Computed values

With PBEsol, we obtain for Sr₆HfO₈ in Fm3̄m a νH of 0.240, a polycrystalline longitudinal elastic wave velocity vl of 5.659 km/s, a transverse elastic wave velocity in the polycrystal of 3.311 km/s and a Debye temperature derived from elastic moduli of 424.6 K.
With AM05, we obtain for Na₂SnZrSe₄ in P2/m a volume per atom of 24.6 Å3/atom.
Calculations on TaW₃Ag₂ in Cmmm with PET-OMat-S (machine-learned potential) (remark: without LO-TO splitting) yield a highest-frequency Γ mode without LO–TO splitting of 197 cm-1.
With HSE12s, we obtain for MgLaScPt₂ in F222 a density of states N(E) averaged over approximately EF ± 0.4 eV of 0.588 states/eV per atom.
Calculations on FrNa₂AsS₄ in I4̄2m (biaxial ε∥ = +0.75%, (100) plane) with PBEsol yield a volume per atom of 28.6 Å3/atom.
With PBEsol, we obtain for TiV2Rh9 in P-3m1 a density of states N(E) averaged over approximately EF ± 0.4 eV of 0.704 states/eV per atom, a Hill-averaged shear modulus GH of 167.2 GPa, a modulus of elasticity (Hill average) of 418.1 GPa, a largest normal-mode wavenumber at the simulation cell's Brillouin-zone center of 278.7 cm-1, a ΔE_mix vs. Pm3̄m TiRh₃ and Pm3̄m VRh₃ of -9.088 meV atom⁻¹ and a νH of 0.250.
Calculations on RbCdIrBr4Cl2 in C2 (+2.4% biaxial strain in the (100) plane) with HSE06 yield a calculated smallest valence-to-conduction band gap at the same k-point of 3.352 eV.
Calculations on Ge₃Si₆C in Cm ([001] axis strained uniaxially by -1.5%) with PBEsol yield a volume per atom of 18.5 Å3/atom.
Calculations on ScGaAl2N4 in P-42m (+1.5% biaxial strain in the (001) plane) with PET-MAD-S 1.6+D3(BJ) (machine-learned potential) yield a volume per atom of 11.7 Å3/atom.
Calculations on ZrSn₂Te₆ in P3̄1m with r²SCAN+rVV10 (remark: doubtful: it relaxed to a cell whose proportions differ from the given one's by over 8%) yield a bulk modulus of 30 GPa.
Calculations on Ca₆HfSe₂S₆ in Fm3̄m with mBEEF yield a volume per atom of 25.7 Å3/atom.
Calculations on SrPt2SiAl in I-4m2 with HSE03 yield a bulk modulus of 97 GPa.
Calculations on LuSc3N2O3 in Cm with HSE06 (remark: doubtful: it includes the strain energy of another functional's geometry) yield a ΔE_mix vs. C2/m Lu₄N₂O₃ and C2/m Sc₄N₂O₃ of 13.38 meV atom⁻¹.
Calculations on MgAu₂SiSSe₃ in Cm with PBEsol yield an average electron effective mass of 0.12 m0.
With SG4, we obtain for ordered Nb₃Mo₁.₅W₀.₅ in Amm2 a density of states N(E) averaged over approximately EF ± 0.4 eV of 0.848 states/eV per atom and a ΔE_mix vs. I4/mmm Nb₃Mo₂ and I4/mmm Nb₃W₂ of 0.453 meV atom⁻¹.
Calculations on SbS2 in C2/m (+1% biaxial strain in the (001) plane, other dimensions held) with HSE06+D3(BJ) yield a calculated bandgap energy of 1.16 eV.